1. (110) ZrNb2Mo surface in P4/mmm, 6.8 Å thick layer: r2SCAN+SOC surface energy γ 2.1 J m⁻²
2. Zr3C, (11-20)-oriented slab, ~8 Å thick, outermost Zr replaced by Ti: PBEsol work function Φ 3.4 eV
3. Ti2InN in R-3m, (11-20) surface, 4.6 Å film: r2SCAN+SOC density of states N(E) averaged over approximately E_F ± 0.2 eV 0.508 states/eV per atom
4. HfTi2Rh4In in C2/m: r2SCAN (remark: doubtful: the cells may differ in a second way, such as a distortion that only some of them made, so their differences needn't come from the stated change) unit-cell parameter a 8.116 angstrom, unit-cell edge length b 4.275 angstrom, cell parameter along the c axis 8.157 angstrom
5. Ba2ZnSi2O7 in C2/c, point defect Cl_O (site 4 of 4), substitution level 1/14: PBEsol substitution energy 4.8 eV
6. PtTa2S2Se4, ultrathin sheet: r2SCAN+rVV10 (remark: doubtful) work function Φ 5.3 eV
7. Mn3N2, (101)-oriented slab, ~11 Å thick, outermost Mn replaced by Cd: vdW-DF-C09 density of states N(E) averaged over approximately E_F ± 0.2 eV 0.690 states/eV per atom, spin polarization around the Fermi energy -24.73 %, maximum local spin moment 2.616 μB
8. SrGa5 in P6/mmm: PET-OMAD-S (machine-learned potential) arithmetic mean of the Voigt and Reuss shear moduli 20.62 GPa, polycrystalline Young's modulus (Hill) 53.78 GPa, single-crystal elastic constant C11 83.49 GPa, single-crystal elastic constant C12 51.70 GPa, single-crystal elastic constant C13 19.71 GPa, single-crystal elastic constant C33 71.79 GPa
9. SrI4 in P-1, neutral I interstitial, 30-atom cell: HSE06 calculated largest E_g near the Fermi energy 1.043 eV, calculated energy gap between occupied and unoccupied states 1.043 eV, net μ_spin per cell 1 μB, maximum local spin moment 0.351 μB
10. Cs2SrSn2S4 in C2/m, In substituting for Sn, 1 in 6: r2SCAN+SOC (remark: doubtful: it includes the strain energy of another functional's geometry) substitution energy -0.1 eV
11. CaAu2GaAl in I-4m2: r2SCAN calculated VBM–CBM gap 0.0 eV
12. Ta11NbSe48I4 in P2: PBEsol density 6.318 g/cm3, mean nearest-neighbour distance 2.488 angstrom, unit-cell parameter a 9.381 angstrom, unit-cell edge length b 19.05 angstrom, cell parameter along the c axis 9.387 angstrom, lattice parameter β (conventional cell) 90.01 deg